{"compound": "Mg(O₂)F₂", "space_group": "C2/m", "method": "r2SCAN+rVV10", "O quadrupolar coupling constant C_Q (absolute value) [MHz]": 8.85, "highest O NQR frequency [MHz]": 2.66, "V_zz at the F nucleus [×10²¹ V/m²]": -3.18, "(V_xx − V_yy)/V_zz at the F site": 0.06}
{"compound": "Sr₂VO₄Cl", "space_group": "Pbcm", "method": "DFT (r2SCAN)", "Cl quadrupolar coupling constant C_Q (absolute value) [MHz]": 5.94, "highest Cl NQR frequency [MHz]": 3.01}